DFT results

Task: estimate the r2SCAN meta-GGA result for γ-manganese tetraphosphide.
Answer: refractive indices for light polarised (at θ = 75° from z and φ = 180° from x) 4.047, refractive indices for light polarised (along b) 4.079 and refractive indices for light polarised (at θ = 15° from z and φ = 0° from x) 4.203

Task: estimate the r2SCAN meta-GGA result for Ag₃NbSe₂S₂ (space group Cmm2, #35).
Answer: refractive indices for light polarised (along a) 2.272, refractive indices for light polarised (along b) 2.295 and refractive indices for light polarised (along c) 2.269

Task: estimate the r2SCAN meta-GGA result for BaBPO5 (space group P3121).
Answer: refractive indices for light polarised (across c) 1.653 and refractive indices for light polarised (along c) 1.682

Q: What does r2SCAN meta-GGA give for Be2(BO3)(OH)·H2O (space group P1)?
A: The refractive indices for light polarised (at θ = 4° from z and φ = −84° from x) is 1.486, the refractive indices for light polarised (at θ = 86° from z and φ = 89° from x) is 1.573 and the refractive indices for light polarised (along a) is 1.604.
In experiments on Be2(BO3)(OH)(H2O) (berborite), the refractive index is 1.58 (at 589 nm, in the basal plane).

Q: What does r2SCAN meta-GGA give for Ba₅Bi₂O₁₀ (space group Cc, #9)?
A: The refractive indices for light polarised (at θ = 83° from z and φ = 180° from x) is 1.981, the refractive indices for light polarised (along b) is 2.001 and the refractive indices for light polarised (at θ = 7° from z and φ = 0° from x) is 2.091.

Task: estimate the r2SCAN meta-GGA result for CdBeTe₂ (space group Pmc2₁, #26).
Answer: refractive indices for light polarised (along a) 2.640, refractive indices for light polarised (along b) 2.713 and refractive indices for light polarised (along c) 2.714

Task: estimate the r2SCAN meta-GGA result for Na2In2SiS6 (space group Cc).
Answer: refractive indices for light polarised (along b) 1.950, refractive indices for light polarised (at θ = 53° from z and φ = 0° from x) 2.037 and refractive indices for light polarised (at θ = 37° from z and φ = 180° from x) 2.128

Task: estimate the r2SCAN meta-GGA result for La₂O₂(O₂) (space group Amm2, #38).
Answer: refractive indices for light polarised (along a) 2.072, refractive indices for light polarised (along b) 2.042 and refractive indices for light polarised (along c) 1.950